Computed values

compound, symmetry, theory, remark, result
MnPt8, "I4/mmm, No. 139", HSE06, doubtful, cell volume per atom 15.1 Å3/atom
Zr4Hf4SiGe3, "I4mm, No. 107", r²SCAN, -, formation enthalpy -0.68 eV per atom